With r2SCAN+rVV10, we obtain for a neutral vacant Si site (VSi) in SiO₂ (I4/mcm, tetragonal) (24-atom cell, Si-rich) (remark: doubtful: it includes the strain energy of another functional's geometry) a defect formation enthalpy ΔHf of 13.88 eV.
With PET-MAD-S 1.6 (machine-learned potential), we obtain for LiBC5 (Amm2) an isotropic shear modulus μ (Hill approximation) of 94.40 GPa, an E_Hill of 229.8 GPa, a Poisson's ratio from the Hill-averaged bulk and shear moduli of 0.217, a longitudinal sound velocity vl (polycrystalline) of 11.17 km/s, an aggregate shear-wave velocity VS of 6.713 km/s and a Debye temperature from elastic constants of 1070 K.
With PBE+D3(BJ), we obtain for a neutral W vacancy (site 3 of 3) in W3MoSe8 (Pmm2) (24-atom cell) (remark: doubtful: the moment doesn't fit the electron count, so bands are partly filled on this k-mesh) a total spin magnetic moment of the cell of 0.750 μB and a maximum atom-resolved spin moment of 0.106 μB.
Calculations on a neutral H interstitial defect (Hᵢ) in LaAu₂ (Imma, orthorhombic) (24-atom cell) with PBE+D3(BJ) yield a near-Fermi-level density of states (DOS, window half-width ≈ 0.4 eV) of 0.698 states/eV per atom.